First-principles data

| formula | case | theory | remark | core-level Cl 2p3/2 binding-energy shift (relative to Cl bonded to Al in gaseous AlCl3) [eV] |
|---|---|---|---|---|
| α-cristobalite SiO₂(101) surface with 4.9 Si-CH₃ groups per nm² | Cl atom (bonded to Al; one of 3 alike) of intact adsorbed AlCl3, coverage = 0.61/nm2 | PBEsol ΔSCF on r²SCAN+rVV10 geometries | not checked against measurements | -2.49 |